First-principles data

r2SCAN+rVV10 gives Na3GdBr3Cl3 in R3 an average Bader charge of Na of 0.88 e, an average Bader charge of Gd of 2.07 e, an average Bader charge of Br of -0.77 e and an average Bader charge of Cl of -0.80 e.
r2SCAN shifted to the HSE06 gap predicts that CuCoHfS4 in Imma has a calculated offset of the absorption onset above the band gap of 0.09 eV, a direct absorption onset at α = 10 μm⁻¹ of 1.40 eV, a 589 nm absorption coefficient due to k-conserving transitions of 28 per μm and a limiting efficiency of a 0.5-micrometre-thick solar cell based on the direct absorption spectrum of 30.5 %.
r2SCAN+U gives LiEuNiF6 in P-31c an energy separation to the next valence band of the same spin of 0.00 eV.
r2SCAN meta-GGA predicts that SrNiAs in P63/mmc has an ε2^inter(0.5 eV) of 1.7, an ε2^inter(0.75 eV) of 31, an ε2^inter(1 eV) of 12, an ε2^inter(1.25 eV) of 9.8, an ε2^inter(1.5 eV) of 9.5 and an ε2^inter(2 eV) of 5.9.
r2SCAN meta-GGA gives Ta4AlGeC2 in P-6m2 an elastic shear modulus of 108 GPa, a tensile modulus of 276 GPa, a lateral contraction ratio ν of 0.28, a calculated density of 12.4 g/cm³, a bulk modulus −V(∂P/∂V) of 210 GPa and a universal elastic anisotropy (AU) of 0.88.
r2SCAN meta-GGA gives Ta4ZnSi in I422 a V/N of 16.2 Å^3/atom.
r2SCAN+rVV10 gives K2LiTiAs2 in Ibam a formation energy of -0.84 eV atom⁻¹.
r2SCAN+rVV10 predicts that C3H9AlCl2OSi in P21/c has a H–C nearest-neighbor distance of 1.09 Å, a Si–O nearest-neighbor distance of 1.72 Å, an Al–O nearest-neighbor distance of 1.80 Å and an Al–Cl nearest-neighbor distance of 2.10 Å.
r2SCAN meta-GGA gives ZrRuSb in F-43m a dip position in the reflection spectrum of 620 nm and a R_min at the reflectivity dip of 26 %.
r2SCAN+U+rVV10 gives K3Cu2PuCl9 in C2/m a modulus of the Cu atomic spin moment with SO coupling of 0.17 Bohr magnetons, a modulus of the Pu atomic spin moment with SO coupling of 4.12 Bohr magnetons and a total spin moment (SOC included) of 3.87 μB per formula unit.
r2SCAN+rVV10 predicts that K2As3 in Fmmm has a single-crystal elastic constant C44 of 10.6 GPa, a single-crystal elastic constant C55 of 5.3 GPa and a single-crystal elastic constant C66 of 13.4 GPa.
r2SCAN meta-GGA predicts that Ti2TaZn3 in P4/mmm has a calculated band-gap energy (incl. SOC) of 0.00 eV.
r2SCAN meta-GGA gives CrB-type NdPt a bare Drude plasma energy of 5.25 eV, a minimum unscreened plasma energy over polarizations of 4.15 eV, an energy of the lowest-lying plasmon of 12.07 eV, a fraction of incident sunlight absorbed by an opaque specimen of 46 %, a visible transmittance T_vis at a film thickness of 10 nm of 27 % and a width of the energy range where the principal components of Re ε differ in sign of 0.00 eV.
HSE06 hybrid DFT gives SrCaMn2O6 in Cmmm a highest Mn on-site moment magnitude within atom-centered spheres of 2.53 Bohr magnetons.
r2SCAN meta-GGA predicts that HfRh3B in Pm-3m has a calculated band-gap energy of 0.00 eV.
r2SCAN meta-GGA gives NbPd6Au5 in Cmmm a Nb–Pd nearest-neighbor distance of 2.75 Å and a Pd–Au nearest-neighbor distance of 2.75 Å.
r2SCAN+U predicts that CoInTeO6 in P312 has a modulus of the oxygen nuclear quadrupole coupling e²Qq/h of 7.68 MHz and a highest-frequency O NQR line of 2.20 MHz.
r2SCAN meta-GGA predicts that Ba3HfIr2O9 in P63/mmc has a single-crystal elastic constant C11 of 253 GPa, a single-crystal elastic constant C12 of 93.4 GPa, a single-crystal elastic constant C13 of 104 GPa, a single-crystal elastic constant C33 of 295 GPa and a single-crystal elastic constant C44 of 66.9 GPa.
r2SCAN + spin-orbit coupling gives C26H36N2O4 in P-1 a spin-splitting energy ΔE (VB) of 0.00 meV, a spin-splitting parameter α of the valence band of 0.00 eV Å, a spin splitting ΔCB of 0.00 meV and a linear spin-splitting coefficient of the conduction band of 0.00 eV Å.
r2SCAN meta-GGA predicts that ScV2Al20 in Fd-3m has a spectral reflectance R(λ) at 450 nm of 64 %, a spectral reflectance R(λ) at 550 nm of 63 %, a spectral reflectance R(λ) at 633 nm of 65 % and a spectral reflectance R(λ) at 650 nm of 66 %.
r2SCAN meta-GGA predicts that ScZr5Rh6 in Cmmm has a ρλ along the worst axis of 8.42 ×10⁻¹⁶ Ω m².
r2SCAN meta-GGA gives CaCuGeO4·H2O in P21/c a V/N of 11.1 Å^3/atom.
r2SCAN meta-GGA predicts that Cs4Mg2PbSn in Amm2 has an avg. Bader vol. (Cs) of 46.5 Å3, an avg. Bader vol. (Mg) of 22.0 Å3, an avg. Bader vol. (Pb) of 79.5 Å3 and an avg. Bader vol. (Sn) of 78.6 Å3.
r2SCAN meta-GGA predicts that the 119Sn Mössbauer spectrum of LaFeSn2 in P-1 has an average isomer shift relative to CaSnO3 or SnO2 of 1.86 mm/s.
r2SCAN meta-GGA gives UMn4Al8 in I4/mmm a U 6d electron count per atom (filled states) of 3.2, a normalized first moment of the occupied U 6d projected density of states about EF of -2.69 eV, a U 5f electron count per atom (filled states) of 2.9, a normalized first moment of the occupied U 5f projected density of states about EF of -0.57 eV, a Mn 3d electron count per atom (filled states) of 5.8 and a normalized first moment of the occupied Mn 3d projected density of states about EF of -2.28 eV.
r2SCAN+U gives BaCoOsO6 in P312 an Os–O nearest-neighbor distance of 1.88 Å, a Co–O nearest-neighbor distance of 1.89 Å and a Ba–O nearest-neighbor distance of 2.68 Å.
r2SCAN meta-GGA predicts that Sc2AgGa2 in P4/mbm has a calculated band-gap energy of 0.00 eV.
r2SCAN meta-GGA gives CaBiOsO6 in P-31c an avg. Bader vol. (Ca) of 12.4 Å3, an avg. Bader vol. (Bi) of 16.6 Å3, an avg. Bader vol. (Os) of 9.7 Å3 and an avg. Bader vol. (O) of 14.4 Å3.
r2SCAN meta-GGA gives Mg2Pt5B in I4mm a single-crystal elastic constant C11 of 315 GPa, a single-crystal elastic constant C12 of 118 GPa, a single-crystal elastic constant C13 of 98.2 GPa, a single-crystal elastic constant C33 of 170 GPa, a single-crystal elastic constant C44 of 60.1 GPa and a single-crystal elastic constant C66 of 45.7 GPa.
r2SCAN meta-GGA gives FeCoP2 in Pmc21 an avg. Bader vol. (Fe) of 9.2 Å3, an avg. Bader vol. (Co) of 9.4 Å3 and an avg. Bader vol. (P) of 13.1 Å3.
r2SCAN+rVV10 shifted to the HSE06 gap gives K2Na3GaBr6 in C2/m a principal refractive index at 589 nm (axis inclined 49° to c) of 1.83, an index of refraction along b at a wavelength of 589 nm of 1.83 and a refractive index at 589 nm in a direction 35° from the a axis of 1.85.
r2SCAN meta-GGA predicts that SrGaOsO6 in P312 has an energy above the ground-state hull of 36 meV per atom, a cohesive energy (E_coh) of 5.16 eV atom⁻¹, a calculated density of 6.04 g/cm³ and a formation enthalpy with spin-orbit coupling of -1.848 eV atom⁻¹.